{"formula": "triclinic Ba5Ti2N6", "sg": "No. 2", "xc": "r2SCAN", "electronic permittivity": 6.54, "ionic permittivity": 15.3, "refractive index": 2.56, "birefringence": 0.096, "reflectance below the gap": 0.192, "electronic polarisability [Å³ per formula unit]": 40.5}
{"formula": "rhombohedral Rb4CdBr6", "sg": "No. 167", "xc": "r²SCAN and r²SCAN+rVV10", "electronic permittivity": 2.83, "ionic permittivity": 2.94, "refractive index": 1.68, "birefringence": 0.001, "reflectance below the gap": 0.065, "electronic polarisability [Å³ per formula unit]": 35.3}
{"formula": "K2S3O6", "sg": "Pnma", "xc": "r2SCAN", "electronic permittivity": 2.42, "ionic permittivity": 3.14, "refractive index": 1.56, "birefringence": 0.107, "reflectance below the gap": 0.047, "electronic polarisability [Å³ per formula unit]": 14.8, "experimental value": "refractive index 1.4934 (K5_1 type, at 589 nm, least principal value)"}
{"formula": "tetragonal Ca3Ta2O8", "sg": "No. 88", "xc": "r2SCAN", "electronic permittivity": 3.88, "ionic permittivity": 14.3, "refractive index": 1.97, "birefringence": 0.006, "reflectance below the gap": 0.107, "electronic polarisability [Å³ per formula unit]": 20.0}
{"formula": "monoclinic KNpO2(NO3)3", "sg": "No. 15", "xc": "r²SCAN and HSE06", "electronic permittivity": 2.42, "refractive index": 1.55, "birefringence": 0.165, "reflectance below the gap": 0.047, "electronic polarisability [Å³ per formula unit]": 17.5, "highest polar longitudinal frequency [cm-1]": 1588}
{"formula": "trigonal Sn2Sb2Te5", "sg": "No. 164", "xc": "r²SCAN and r²SCAN+rVV10", "electronic permittivity": 45.3, "ionic permittivity": 387, "refractive index": 6.73, "birefringence": 1.249, "reflectance below the gap": 0.549, "electronic polarisability [Å³ per formula unit]": 65.0}
{"formula": "hexagonal Al5C3N", "sg": "No. 194", "xc": "r2SCAN", "electronic permittivity": 6.51, "ionic permittivity": 10.9, "refractive index": 2.55, "birefringence": 0.139, "reflectance below the gap": 0.191, "electronic polarisability [Å³ per formula unit]": 15.4}
{"formula": "Mg4MnS5", "sg": "C2/m", "xc": "HSE06", "electronic permittivity": 5.30, "refractive index": 2.30, "birefringence": 0.005, "reflectance below the gap": 0.156, "electronic polarisability [Å³ per formula unit]": 24.8}
{"formula": "orthorhombic RbNbO(SO4)2", "sg": "No. 62", "xc": "HSE06", "electronic permittivity": 2.59, "refractive index": 1.61, "birefringence": 0.121, "reflectance below the gap": 0.054, "electronic polarisability [Å³ per formula unit]": 16.3}
{"formula": "trigonal LaHfSbO6", "sg": "No. 149", "xc": "r2SCAN", "electronic permittivity": 3.81, "ionic permittivity": 12.9, "refractive index": 1.95, "birefringence": 0.121, "reflectance below the gap": 0.104, "electronic polarisability [Å³ per formula unit]": 15.0}
{"formula": "orthorhombic GeSe2", "sg": "No. 43", "xc": "HSE06", "electronic permittivity": 5.79, "refractive index": 2.41, "birefringence": 0.183, "reflectance below the gap": 0.171, "electronic polarisability [Å³ per formula unit]": 12.8, "experimental value": "GeSe2 (phase not stated): refractive index 2.65 (at 589 nm, least principal value)"}
{"formula": "monoclinic CaBi2O4", "sg": "No. 12", "xc": "r2SCAN", "electronic permittivity": 4.58, "ionic permittivity": 21.5, "refractive index": 2.14, "birefringence": 0.355, "reflectance below the gap": 0.132, "electronic polarisability [Å³ per formula unit]": 15.8}
{"formula": "cubic Sr4Bi6O19", "sg": "No. 197", "xc": "HSE06", "electronic permittivity": 4.13, "refractive index": 2.03, "birefringence": 0.000, "reflectance below the gap": 0.116, "electronic polarisability [Å³ per formula unit]": 55.9}
{"formula": "orthorhombic Ba4In2O7", "sg": "No. 63", "xc": "HSE06", "electronic permittivity": 3.83, "refractive index": 1.96, "birefringence": 0.005, "reflectance below the gap": 0.105, "electronic polarisability [Å³ per formula unit]": 28.1}
{"formula": "orthorhombic Ca3GaAs3", "sg": "No. 62", "xc": "r2SCAN", "electronic permittivity": 9.44, "ionic permittivity": 8.82, "refractive index": 3.07, "birefringence": 0.187, "reflectance below the gap": 0.259, "electronic polarisability [Å³ per formula unit]": 30.3}
{"formula": "AgZrF5", "sg": "Immm", "xc": "HSE06", "electronic permittivity": 2.16, "refractive index": 1.47, "birefringence": 0.039, "reflectance below the gap": 0.036, "electronic polarisability [Å³ per formula unit]": 8.31}